DFT results

rev-vdW-DF2 gives the CH3O overlayer on C54 TiSi2(131) (mixed Si/Ti termination, a < b < c) (supercell area of 1.11 nm²) (remark: not checked against measurements; at best metastable in rev-vdW-DF2) an average formation energy ΔE_form per adsorbed species at 11.8 adsorbates/nm², with gaseous CH4, H2O and H2 as references of 0.55 eV.

PBE0-D3(BJ) gives the gas-phase reaction SnMeCl3 → SnMeCl2 + Cl a bond dissociation enthalpy (BDE) at 298 K of 364.1 kJ/mol and a molar reaction entropy Δ_rS_m at 298 K and 1 bar of 146 J/(mol K).

r2SCAN molecular dynamics gives one impact of a neutral 15 eV He atom on pristine tungsten (100) surface (normally incident, aimed 1.18 Å from a top-layer W atom and 1.37 Å from one 1.5 Å deep, substrate temperature 0 K, depths relative to the highest substrate atom, negative above it) (remark: one trajectory, not a mean) a kinetic energy of the impinging particle at a simulation time of 0.5 fs of 14.95 eV, a kinetic energy of the impinging particle at a simulation time of 2.9 fs of 14.87 eV, a kinetic energy of the impinging particle at a simulation time of 5.3 fs of 14.65 eV, a kinetic energy of the impinging particle at a simulation time of 7.8 fs of 13.98 eV, a kinetic energy of the impinging particle at a simulation time of 10.4 fs of 10.76 eV and a kinetic energy of the impinging particle at a simulation time of 13.4 fs of 10.15 eV.

r2SCAN predicts that the midpoint of the slip by 1/3[1-100] on (0001) in a random hcp Ru0.833Ir0.167 alloy (without segregation) (remark: not checked against measurements) has a γ-surface energy of 968 mJ/m².

HSE06 gives Nb2CAs MAX phase (r2SCAN-relaxed structure) a specific Sharvin conductance, (0001) plane of 0.629 ×10¹⁵ S/m², a specific Sharvin conductance, (10-10) plane of 0.546 ×10¹⁵ S/m², a specific Sharvin conductance, (11-20) plane of 0.547 ×10¹⁵ S/m² and a specific Sharvin conductance, (10-11) plane of 0.556 ×10¹⁵ S/m².

detailed balance with unit sticking on r2SCAN+rVV10//rev-vdW-DF2 gives adsorbed Ir(CH2CHCH2)(CO)3 on Al/Ir-terminated IrAl(110) (remark: the same calculation in rev-vdW-DF2 missed its lab check on binding energies; some starts fell apart, so it may be short-lived) a log10 k_des (s⁻¹) at 200 °C of -22.7, a log10 k_des (s⁻¹) at 300 °C of -15.3 and a log10 k_des (s⁻¹) at 400 °C of -10.1.

ωB97M-V//ωB97X-D3(BJ) gives gaseous Bi(SiH3)⁻ (anion of: (silyl)bismuth) a ground-state spin multiplicity (2S + 1) of 2.

harmonic transition-state theory on optB88-vdW//rev-vdW-DF2 predicts that the reaction Co(Cp)* → Co* + (Cp)* on Si-terminated CoSi2(111) precovered with 16.1 Si per nm² (supercell area of 1.12 nm²) (remark: the same calculation in rev-vdW-DF2 missed its lab check on clean surfaces' barriers) has a log10(k1/s⁻¹), forward step, T = 200 °C of -4.4, a log10(k1/s⁻¹), forward step, T = 300 °C of -1.4, a log10(k1/s⁻¹), forward step, T = 400 °C of 0.7 and a base-10 logarithm of the per-site reverse rate constant in s⁻¹ at 300 °C and unit coverages of 9.3.

r2SCAN+rVV10 predicts that the reaction H* + H* → H2(g) (recombinative desorption) at two neighbouring top atoms (In-H and Ga-H) on hydrogen-covered GaN(0001) (H coverage of 3/4 monolayer, surface supercell of 1.05 nm²) has a zero-point energy correction to the activation energy of -0.02 eV and a zero-point vibrational energy (ZPVE) correction to the reaction energy for forming the separated products of -0.11 eV.

transition-state theory on rev-vdW-DF2//r2SCAN+rVV10 predicts that the reaction [C6H5S]* + MoO2Cl2 → Cl* + [C6H5S]MoO2Cl at a full inhibitor layer of benzenethiol (bound by PhSH + OH* → C6H5S* + H2O; 2.7 per nm²), less one molecule per cell, on a-Al2O3 slab with 7.2 surface OH per nm² (A = 1.11 nm², P = 10 Pa) (remark: not checked against measurements; from a constrained structure, not a true saddle; one patch of a glass that a learned potential made; the slab has a lower form; the true top may be higher; with estimated vibrations) has a lg(r_net / s⁻¹) per site, competing pathways excluded, T = 250 °C of 3.6, a lg(r_net / s⁻¹) per site, competing pathways excluded, T = 400 °C of 2.8 and a lg(r_net / s⁻¹) per site, competing pathways excluded, T = 550 °C of 2.3.

rev-vdW-DF2 gives the reaction NiCl* + H* → Ni* + HCl* on Ni-terminated δ-Ni2Si(100) (axes b < a < c) (remark: this method puts whole depositions too far uphill) a reaction energy at infinite separation of the adsorbed species of 1.19 eV.

HSE06 ΔSCF on r2SCAN+rVV10 geometries gives a C atom (in C7H18NSi, which has no bond to the surface; bonded to 3 H and Si; one of 3 alike) of reacted trimethyl(pyrrolidino)silane (turned into C7H18NSi (with H from the slab, with no bond to the surface)) on amorphous SiO2 surface with OH at an areal density of 4.1 nm⁻² (θ = 0.69 nm⁻²) (remark: not checked against measurements; one small patch, and a learned potential made the glass; the surface is metastable, as it has a lower form; other products may be lower) a core-level C 1s binding-energy shift (relative to C bonded to 3 H and Si in gaseous SiMe3(NC4H8)) of 0.92 eV.

r2SCAN+rVV10 gives yttrium-doped wurtzite GaN (8.33% of cation sites) (relaxed lattice parameters and positions (zero stress), one Ga44Y4N48 SQS, no configurational averaging) a crystal density of 6.014 g/cc, an effective frequency of polar phonons polarised perpendicular to c of 536 cm-1 and an effective polar phonon frequency along the c axis of 495 cm-1.

HSE06 gives B on C's site next to interstitial F in 4H-SiC (P63mc) (in its lowest form at each charge) (remark: not checked against measurements) a donor level (+/0) above Ev of 0.58 eV, a pressure dependence of the (+1/0) level above EV, d(ET − EV)/dP of 5 meV/GPa and a linear pressure coefficient of E_CBM − ε(+1/0) of -2 meV/GPa.

transition-state theory on HSE06-D3(BJ)//r2SCAN+rVV10 gives (cyclopentadienyl)tris(dimethylamido)hafnium adsorbed on a full inhibitor layer of trimethoxy(propyl)silane (bound by Si(nPr)(OMe)3 + H* → SiC5H13O2* + CH4O; 2.5 per nm²) on a-HfO2 slab with 6.7 surface OH per nm² (surface cell area 1.19 nm²) (remark: not checked against measurements; one patch of a glass that a learned potential made; with estimated vibrations) a log10 k_des (k_des in s⁻¹) for desorption of the intact molecule at 150 °C of 11.7.

r2SCAN+rVV10 predicts that GaCl3 adsorbed on Ir(111), with a quarter layer of O in fcc hollows (2×2) (coverage 0.98 per nm², intact) (remark: not checked against measurements; counts from the monomer, though the vapour can be largely dimers; at best metastable, as a reacted form is lower in r2SCAN+rVV10) has a ΔE_ads (negative means binding) of -1.91 eV.

r2SCAN+rVV10 predicts that an anatase TiO2 supercell of 8 formula units with 1 Be and 2 Sb substituting for Ti (most favorable arrangement found, P1 symmetry, no external stress, a ≤ b in the ideal anatase frame) (remark: not checked against measurements; includes local shifts around the defects) has an average polar displacement of Ti along a of 0.021 Å, an average polar displacement of Ti along b of 0.001 Å, an average Ti polar off-centering along c of 0.047 Å and an ionic polarization calculated from formal charges of 15.4 μC cm⁻².

detailed balance with unit sticking on optB88-vdW//rev-vdW-DF2 gives Al(N(CH3)2)Br2* on Al-terminated Al3Ti(110) (remark: the same calculation in rev-vdW-DF2 missed its lab check on binding energies) a log10 k_des (s⁻¹) at 200 °C of -8.2, a log10 k_des (s⁻¹) at 300 °C of -3.6 and a log10 k_des (s⁻¹) at 400 °C of -0.4.

LAK on r2SCAN geometries gives a Zn atom (bonded to 3 O; to 4 O without the defect; 1.36 Å from the defect) at an O vacancy holding one H (charge -1; as H on metal; the missing O was bonded to 1 Ga and 3 Zn; nearest metals Zn at 1.4 Å, Zn at 1.4 Å, Zn at 1.6 Å, Zn at 3.4 Å and Zn at 3.4 Å) in a-In–Ga–Zn–O with cation ratio In:Ga:Zn = 1:3:6 (remark: such values missed their lab check; a learned potential made the glass; metals trap two of the electrons, and in HSE06 such forms are almost never as stable as charge +1) a ⁶⁷Zn quadrupole coupling C_Q (eQV_zz/h) of 13.3 MHz.

PBEsol predicts that Ge-doped polar orthorhombic (Pca2_1) ZrO2 with Ge on 3.12% of the cation sites and uncompensated vacancies on 3.12% of the O sites (relaxed lattice parameters and positions (zero stress), one Zr31GeO62 SQS, no configurational averaging) (remark: not checked against measurements) has a Hill-averaged bulk modulus of 189 GPa and a shear modulus (Voigt–Reuss–Hill average) of 94 GPa.

ωB97M-V//ωB97X-D3(BJ) gives the gas-phase dissociative electron attachment e⁻ + AlMe(acac) → AlMe + acac⁻ (acac: acetylacetonato) (remark: not checked against measurements) an Eth (thermochemical, 0 K) of 1.14 eV.

LDA predicts that 2L H-MoTe2 (parallel, AbA BcB) (under 1 GPa of vertical compressive stress, atomic planes lettered upward, capitals mark anions) (remark: not checked against measurements) has a calculated bandgap of 0.8 eV.

r2SCAN with HSE06 band edges gives Ag at the Y position in cubic Y2O3 (Wyckoff 8a site with 6 O neighbours, mean distance 2.28 Å, under the most favourable growth conditions, Δμ_Ag = 0 eV and Δμ_Y = -8.04 eV relative to the elemental phases) (remark: not checked against measurements) a formation energy ΔEf with the Fermi level at the center of the bandgap of 1.50 eV.

r2SCAN-D4/SMD//B3LYP-D4 predicts that the oxidation of the Ge–H bond in the SiGe cluster model GeH(SiH3)F–H by H2O2 in aqueous solution (3 further explicit waters, etchant at 1 mol/L, a second alternative to the lowest path found, multistep oxidation) (remark: this method missed its lab check; rough, as a constrained structure stands in for a saddle; a closed shell was kept, though an open one is lower; ωB97M-V's barriers for Ge and SiGe are far above those from measured etch rates) has an activation free energy at 25 °C (largest rise from the reactants or any earlier minimum) of 90.8 kJ/mol.

r2SCAN predicts that Ca on Ga's site at the coherent twin boundary on (111) in GaSb (F-43m) (a rotation twin, charge -1) has a Bader charge on Ca at the site closest to the fault plane of 1.38 e, a dNN(Ca), site closest to fault plane of 2.932 Å, a Bader charge of Ca far from the fault of 1.38 e and a distance between Ca and its closest neighboring atom, far from the fault of 2.935 Å.

transition-state theory on HSE06-D3(BJ)//r2SCAN+rVV10 gives MoF6 adsorbed on a-Ta2O5 slab with 4.7 surface OH per nm² (surface cell area 1.27 nm²) (remark: not checked against measurements; includes a surface proton's move; one patch of a glass that a learned potential made; the slab has a lower form) an Arrhenius desorption activation energy of the intact molecule at 250 °C of 1.49 eV, a log10 k_des (k_des in s⁻¹) for desorption of the intact molecule at 150 °C of 0.1, a log10 k_des (k_des in s⁻¹) for desorption of the intact molecule at 250 °C of 3.6, a log10 k_des (k_des in s⁻¹) for desorption of the intact molecule at 350 °C of 5.9 and a log10 k_des (k_des in s⁻¹) for desorption of the intact molecule at 450 °C of 7.5.

r2SCAN predicts that a Ga atom (bonded to 5 O; 3.75 Å from the defect) at an O vacancy holding one H (charge +1; as H on metal; the missing O was bonded to 3 Ga; nearest metals Ga at 1.8 Å, Ga at 2.0 Å, Ga at 2.3 Å, Ga at 3.1 Å and Ga at 3.2 Å) in am-Ga2O3 (remark: such values missed their lab check; a learned potential made the glass; the sign means little, as η is near 1) has a quadrupole interaction constant C_Q of the ⁷¹Ga nucleus of 19.7 MHz and an electric-field-gradient (EFG) asymmetry η of 0.92.

HSE06 gives interstitial Al in 2H-MoSe2 (P63/mmc) (remark: a lower state may be missing; this method missed its lab check on levels) a ZPL energy for electron capture by the +2 charge state of 1.04 eV, a Franck–Condon shift for electron capture at charge +2 of 0.03 eV, an emission peak energy for radiative electron capture in charge state +2 of 1.00 eV and a spectral width of the emission at T = 300 K (e⁻ capture, initial q = +2) of 0.10 eV.

a collision-limit estimate on ωB97M(2)//PBE0-D3(BJ) gives the gas-phase reaction WOCl4 → WCl4 + O (remark: not checked against measurements) an upper-limit estimate of log10(k∞ / s⁻¹) at T = 200 °C of -49.1, an upper-limit estimate of log10(k∞ / s⁻¹) at T = 300 °C of -37.5 and an upper-limit estimate of log10(k∞ / s⁻¹) at T = 400 °C of -29.4.

r2SCAN + Boltzmann transport with electron-phonon scattering gives L12 Al3Zr (Pm-3m) (remark: this method missed its lab check on Hall coefficients for a constant mean free path) an ordinary RH at 295 K (low-field limit, negative if electron-like) of -1.12 ×10⁻¹⁰ m³/C and a phonon-limited μH(295 K) of 11 cm²/(V s).

ωB97M-V//PBE0-D3(BJ) predicts that the gas-phase reaction Ge(OH)4 → Ge(OH)3 + OH (remark: not checked against measurements) has a bond dissociation enthalpy (BDE) at 298 K of 434.2 kJ/mol, a reaction Gibbs energy, ΔrG, at T = 298 K and p = 1 bar of 383 kJ/mol, a reaction Gibbs energy, ΔrG, at T = 500 K and p = 1 bar of 349 kJ/mol and a reaction Gibbs energy, ΔrG, at T = 700 K and p = 1 bar of 316 kJ/mol.

r2SCAN gives polar orthorhombic (Pca21) Hf0.5Zr0.5O2 with Ti on 6.25% of the cation sites (lattice-matched to the polar phase's (111) plane under +2% biaxial strain, own minimum-energy orientation, cation disorder from a single Hf15Zr15Ti2O64 SQS) (remark: not checked against measurements) a calculated bandgap (counting any defect levels) of 3.4 eV.